Calculated properties

| compound | space group | case | theory | remark | result |
|---|---|---|---|---|---|
| magnesium cadmium tin oxide Mg3CdSn2O8 | C2/m | neutral tin-site vacancy, 28-atom cell, from the pure elements | LDA | doubtful: it includes the strain energy of another functional's geometry | formation energy 10.68 eV |
| tantalum tungsten nitride Ta2WN3 | P31m | niobium incorporated on the tantalum sublattice, 1 in 12 | r2SCAN | doubtful: the cell's symmetry or starting geometry may have kept it from a lower structure | density of states within about 0.4 eV of the Fermi level 0.481 states/eV per atom |
| niobium platinum silicide NbPtSi | Pnma | (001) face, 11.0 Å film | r2SCAN | - | work function 4.48 eV |
| V-Pd compound VPd | - | (001) thin film, about 12 Å thick, with Ag for the outermost Pd | LDA | doubtful | density of states within about 0.2 eV of the Fermi level 1.206 states/eV per atom |
| gallium aluminum oxide Ga2Al3O8 | C2/m | (100) face, 13.5 Å film | r2SCAN+D3(BJ) | - | density of states within about 0.2 eV of the Fermi level 0.552 states/eV per atom |
| SrSnGeO5 | C2/c | bismuth incorporated on the germanium sublattice, 1 in 4 | HSE06 | - | calculated widest gap near the Fermi level 1.109 eV; calculated gap between filled and empty levels 0.953 eV; net spin moment of the cell 1 μB; largest spin moment on one atom 0.233 μB |
| Ir-Zn-Ga compound Ir2ZnGa | Fm-3m | - | r2SCAN+rVV10 | doubtful | density of states within about 0.4 eV of the Fermi level 0.280 states/eV per atom |
| Ba3Ti2MnO9 | P-3m1 | - | PBEsol | doubtful | hole mass (harmonic mean over directions) 2.325 m_e |
| copper indium aluminum sulfide Cu2InAlS4 | I-42m | (100) face, 5.4 Å film | WC | doubtful: it includes the strain energy of another functional's geometry | surface energy 0.85 J/m2 |
| mercury zinc sulfide HgZnS2 | R3m | neutral mercury on the zinc site, 28-atom cell | HSE06 | - | calculated widest gap near the Fermi level 1.320 eV; calculated gap between filled and empty levels 1.320 eV |
| TaNb2Ge2 | P4/mbm | - | PET-OMAD-S (machine-learned potential) | - | shear modulus (Hill average) 84.87 GPa; Young's modulus (Hill average) 219.6 GPa; elastic constant C11 279.3 GPa; elastic constant C12 150.1 GPa; elastic constant C13 126.7 GPa; elastic constant C33 242.2 GPa |
| Ni-Cu-Al compound Ni3Cu3Al2 | R3m | silver incorporated on the copper sublattice (next to 4 Al, 1 Cu and 3 Ni), 1 in 12 | r2SCAN+SOC | - | density of states within about 0.4 eV of the Fermi level 0.526 states/eV per atom |